DFT results

Formula; Symmetry; Functional; Result
ZnAu3Y4; No. 25; r2SCAN meta-GGA; calculated energy gap 0.00 eV
C7H6Cl2OS; No. 19; r²SCAN+SOC; "spin-splitting energy ΔE (VB) 0.00 meV; spin-orbit-induced spin splitting in the conduction band 0.00 meV"
TiTaF; Cm; r²SCAN+rVV10; "mean Bader charge on titanium atoms 1.20 e; mean Bader charge on tantalum atoms -0.42 e; mean Bader charge on fluorine atoms -0.78 e"
Sr2Ir2Zn3Ga; Cm; r2SCAN meta-GGA; bulk modulus B0 57 GPa